Calculated properties

According to optB88-vdW//rev-vdW-DF2, SiBrN(CH₃)₂(ads) → N(CH₃)₂(ads) + SiBr(ads) on C49-TiSi₂(021) (Si termination, a < c < b) (remark: the same calculation in rev-vdW-DF2 missed its lab check) has an activation barrier from the adsorbed reactant of 0.32 eV.